Computed values

| Crystal | Space group | System | Method | E_rel (reference: P1 ordering, 75% unlike pairs) [meV per atom] |
|---|---|---|---|---|
| As₅P₃ | No. 1 | P1 order with 42% unlike pairs | rVV10 | -11.40 |